| Compound | Space group | Case | Theory | Remark | Formation enthalpy [eV] |
|---|---|---|---|---|---|
| BiYLa | #129 | neutral La vacancy, vs. pure elements, 24 atoms/cell | PET-OMAD-S (machine-learned potential) | - | 1.8 |
| ZnWNb14 | #123 | neutral W on the Nb site (site 2 of 5), vs. pure elements, 32 atoms/cell | r2SCAN | - | 0.1 |
| Ba3SiCl2 | Immm | neutral Si vacancy, 30-atom cell, from the pure elements | HSE06 | doubtful: it includes the strain energy of another functional's geometry | 1.5 |
| Au3Mg2Ca3 | #162 | neutral Ca on the Au site, vs. pure elements, 48 atoms/cell | PET-OMAD-S (machine-learned potential) | - | 2.3 |